Computed values

formula  symmetry  case  functional  theoretical minimum direct band gap [eV]
PbMgSe2  R-3m  -  HSE06  1.494
Na2TaNbO6  R3, rhombohedral  (0001)-plane biaxial strain: +0.75%  PBE0@PBE  6.922